Within HSE06 ΔSCF on r2SCAN+rVV10 geometries, a surface Si atom (bonded to H, Si and Ge, and to O of the adsorbate; level with the adsorbate-free surface's top heavy atom) beside reacted tBuOH (split into C4H9O (on Si) and H (on Ge)) on Si0.5Ge0.5(100)-(2×1):H with one H per dimer atom (θ = 0.82 nm⁻²) (remark: one random arrangement of the alloy; other products may be lower) is found to have an EB(Si 2p3/2) (adsorbate-free surface E_vac = 0, calibrated to one experimental line) of 104.91 eV and a Si 2p3/2 CLS relative to the substrate component of 0.90 eV.

Within PBEsol ΔSCF on r2SCAN+rVV10 geometries, a surface Si atom (bonded to 4 Ni and Si, and to Ti of the adsorbate; 0.2 Å above the adsorbate-free surface's top heavy atom) beside intact adsorbed Ti(OiPr)4 on clean (010) face of orthorhombic NiSi (Pnma, shortest axis b) (θ = 0.44 nm⁻²) (remark: its lab check passed, but had no case like this; the thin slab distorts; the surface is metastable, as it has a lower form; partly dissociated, with a bond stretched by over 18%) is found to have a binding energy of the Si 2p3/2 photoemission line (zero at the Fermi level, calibrated using one measured line) of 98.99 eV and a Si 2p3/2 CLS relative to the substrate component of -0.78 eV.

A Si atom (in Cl3Si; bonded to 3 Cl, and to O of the surface) of the adsorbed product of the step SiCl4 → SiCl3* + Cl* on clean (-111)-oriented monoclinic HfO2 surface (θ = 0.76 nm⁻²) was studied in HSE06 ΔSCF on r2SCAN+rVV10 geometries (remark: its lab check passed, but had no case like this; the product may have lower forms), where its EB(Si 2p3/2) (adsorbate-free surface E_vac = 0, calibrated to one experimental line) equals 108.91 eV.

Within HSE06 ΔSCF on r2SCAN+rVV10 geometries, a surface Si atom (bonded to 3 C, and to C of the adsorbate; 0.1 Å above the adsorbate-free surface's top heavy atom) beside reacted GaMe3 (split into C2H6Ga (on C) and CH3 (on Si)) on clean hexagonal 4H-SiC(11-20) (θ = 0.93 nm⁻²) (remark: its lab check passed, but had no case like this; other products may be lower) is found to have an EB(Si 2p3/2) (adsorbate-free surface E_vac = 0, calibrated to one experimental line) of 105.16 eV and a Si 2p3/2 CLS relative to the substrate component of -0.40 eV.

A Si atom (bonded to 2 C and 2 Cl) of intact adsorbed SiMe2Cl2 on pristine Rh(111) (θ = 1.01 nm⁻²) was studied in RPBE ΔSCF on r2SCAN+rVV10 geometries (remark: its lab check passed, but had no case like this; at best metastable, as a reacted form is lower), where its binding energy of the Si 2p3/2 photoemission line (zero at the Fermi level, calibrated using one measured line) equals 102.09 eV.

Within r2SCAN ΔSCF on r2SCAN+rVV10 geometries, a Si atom (in C3H9Si; bonded to 3 C, and to O of the surface) of reacted SiMe3(OMe) (split into C3H9Si (on O) and CH3O (on Zr)) on bare monoclinic ZrO2(-111) (coverage 0.75 per nm²) (remark: its lab check passed, but had no case like this; other products may be lower) is found to have an EB(Si 2p3/2) (adsorbate-free surface E_vac = 0, calibrated to one experimental line) of 106.01 eV.

A Si atom (in SiH2; bonded to 2 H, and to 2 O of the surface) of the adsorbed product of the step O-H* + O-SiH3* → (O)2SiH2* + H2 (earlier: SiH3(NiPr2) binds at O-H and loses NiPr2 as HNiPr2) on hydroxylated α-Al2O3(0001), with 15.3 bridging OH per nm² (coverage 0.73 per nm²) was studied in r2SCAN ΔSCF on r2SCAN+rVV10 geometries (remark: its lab check passed, but had no case like this; the product may have lower forms), where its EB(Si 2p3/2) (adsorbate-free surface E_vac = 0, calibrated to one experimental line) equals 105.51 eV.

Within r2SCAN ΔSCF on r2SCAN+rVV10 geometries, a surface Si atom (bonded to 3 N, and to O of the adsorbate; 0.5 Å above the adsorbate-free surface's top heavy atom) beside intact adsorbed acetic acid on bare β-Si3N4(10-10) (coverage 0.76 per nm²) (remark: its lab check passed, but had no case like this; at best metastable, as a reacted form is lower; a bond of the surface opens) is found to have an EB(Si 2p3/2) (adsorbate-free surface E_vac = 0, calibrated to one experimental line) of 107.60 eV, a Si 2p3/2 CLS relative to the substrate component of 0.21 eV, a Si 2p3/2 initial-state shift vs. the substrate line of -0.02 eV and a final-state contribution to the Si 2p3/2 core-level shift relative to the substrate peak of 0.23 eV.

A Si atom (in ClSi; bonded to Cl, and to 3 Pd of the surface) of reacted Si2Cl6 (split into Cl3Si (on Pd), 2 × Cl (on Pd) and ClSi (on Pd)) on pristine Pd(111) (θ = 0.95 nm⁻²) was studied in RPBE ΔSCF on r2SCAN+rVV10 geometries (remark: its lab check passed, but had no case like this; other products may be lower), where its binding energy of the Si 2p3/2 photoemission line (zero at the Fermi level, calibrated using one measured line) equals 100.02 eV.

Within HSE06 ΔSCF on r2SCAN+rVV10 geometries, a surface Si atom (bonded to 3 Si, and to N of the adsorbate; 0.3 Å below the adsorbate-free surface's top heavy atom; one of 2 alike) beside the adsorbed product of the step Ti(NMe2)4 → Ti(NMe2)3* + NMe2* on bare Si(100), with buckled dimers (p(2×2)) (coverage 0.85 per nm²) (remark: its lab check passed, but had no case like this; the product may have lower forms) is found to have an EB(Si 2p3/2) (adsorbate-free surface E_vac = 0, calibrated to one experimental line) of 104.80 eV and a Si 2p3/2 CLS relative to the substrate component of 0.51 eV.

Within PBEsol ΔSCF on r2SCAN+rVV10 geometries, a Si atom (in C3H7Si; bonded to 3 C, and to 4 Ti of the surface) of reacted SiMe3Cl (split into C3H7Si (on Ti), 2 × H (on Ti) and Cl (on Ti)) on pristine Ti(0001) (θ = 0.84 nm⁻²) (remark: its lab check passed, but had no case like this; other products may be lower) is found to have a binding energy of the Si 2p3/2 photoemission line (zero at the Fermi level, calibrated using one measured line) of 100.09 eV.

Within HSE06 ΔSCF on r2SCAN+rVV10 geometries, a surface Si atom (bonded to O and 2 C, and to O of the adsorbate; 1.5 Å below the adsorbate-free surface's top heavy atom) beside reacted acetone (turned into C4H9O (with CH3 from the slab, on Si)) on a-SiO2 capped with 2.1 trimethylsiloxy and 2.1 OH groups per nm² (θ = 0.69 nm⁻²) (remark: its lab check passed, but had no case like this; one small patch, and a learned potential made the glass; the surface is metastable, as it has a lower form; other products may be lower) is found to have an EB(Si 2p3/2) (adsorbate-free surface E_vac = 0, calibrated to one experimental line) of 106.20 eV and a Si 2p3/2 CLS relative to the substrate component of -2.22 eV.